Compound, Symmetry, Case, Theory, Largest paramagnetic-state d-shell local moment at long times [Bohr magnetons], Largest instantaneous d-shell moment m_inst [Bohr magnetons], Quasiparticle mass enhancement
ScVSb, -, "(001) film, about 13 Å thick (on the ordered crystal's own axes), with Y for the outermost Sc", PBEsol+DMFT, 0.979, 2.206, 1.514
Mn2ZnC, R3m, -, PBEsol+DMFT, 1.298, 2.280, 2.764